Computed values

Mg on Zr's site in ZrO2 (space group Pca21) (with the pure elements as reservoirs) was studied in rev-vdW-DF2 with HSE06 band edges (remark: not checked against measurements), where its defect formation energy with E_F halfway between the VBM and CBM equals 3.75 eV and its defect charge state q (E_F at midgap) equals -2 e.
Within r2SCAN with HSE06 band edges, N_P in zinc-blende boron monophosphide (space group F-43m, no. 216) (atoms exchanged with reservoirs of the pure elements) (remark: not checked against measurements) is found to have a defect formation energy with E_F halfway between the VBM and CBM of 1.42 eV and a defect charge state q (E_F at midgap) of 0.00 e.